Simulation summary

Task: estimate the r2SCAN+rVV10 result for 1-hexyne adsorbed on amorphous Si3N4 with 4.3 NH2 and 4.3 NH per nm² (1.16 nm² cell) (remark: one patch of a glass that a learned potential made; the slab has a lower form).
Answer: supercell dipole moment change due to adsorption, positive when the positive end points to the vacuum -0.12 e Å, zero-point energy correction to the adsorption energy 0.03 eV and entropy change upon adsorption within the harmonic approximation, T = 250 °C, p = 1 bar -173 J/(mol K)

Task: estimate the r2SCAN+rVV10 result for benzaldehyde adsorbed on a-Al2O3 with an OH site density of 7.2 sites/nm² (1.11 nm² cell) (remark: one patch of a glass that a learned potential made; the slab has a lower form).
Answer: supercell dipole moment change due to adsorption, positive when the positive end points to the vacuum 0.48 e Å, zero-point energy correction to the adsorption energy 0.05 eV and entropy change upon adsorption within the harmonic approximation, T = 250 °C, p = 1 bar -186 J/(mol K)